SnGe [P-4m2, #115], silicon substituting for tin (site 1 of 2), 1 out of 16
functional: vdW-DF-cx
N(E) within ~0.4 eV of EF: 0.130 states/eV per atom

Sc2MoSi2 [P4/mbm, #127]
functional: OFR2
N(E) within ~0.4 eV of EF: 0.607 states/eV per atom